Computed values

compound; space group; functional; result
Pd2IrSc8; #12; r²SCAN; "V_zz at the Pd nucleus -8.59 ×10²¹ V/m²; EFG asymmetry parameter η at the Pd site 0.33; modulus of the palladium nuclear quadrupole coupling e²Qq/h 137 MHz; frequency of the uppermost Pd NQR line 40.3 MHz"
AlMgGd3S7; #173; r²SCAN; "V_zz at the Gd nucleus -11.2 ×10²¹ V/m²; EFG asymmetry parameter η at the Gd site 0.25; modulus of the gadolinium nuclear quadrupole coupling e²Qq/h 343 MHz; frequency of the uppermost Gd NQR line 173 MHz; V_zz at the Mg nucleus -0.093 ×10²¹ V/m²; EFG asymmetry parameter η at the Mg site 0.01"
Ac2LaRb3Se6; #12; r²SCAN+rVV10; "V_zz at the La nucleus 4.38 ×10²¹ V/m²; EFG asymmetry parameter η at the La site 0.13; modulus of the lanthanum nuclear quadrupole coupling e²Qq/h 21.8 MHz; frequency of the uppermost La NQR line 4.66 MHz; V_zz at the Ac nucleus 10.7 ×10²¹ V/m²; EFG asymmetry parameter η at the Ac site 0.14"
Ca2Ir3PtSi4; P-4m2; r²SCAN; "V_zz at the Ca nucleus 1.68 ×10²¹ V/m²; EFG asymmetry parameter η at the Ca site 0.13; modulus of the calcium nuclear quadrupole coupling e²Qq/h 1.66 MHz; frequency of the uppermost Ca NQR line 0.355 MHz"